Compound  Symmetry  Case  Theory  Density of states N(E) averaged over approximately E$_{F}$ ± 0.4 eV [states/eV per atom]
AgAl  P3m1, no. 156  Zn$_{Al}$ (site 1 of 3), 16.7% Zn substitution  r²SCAN  0.294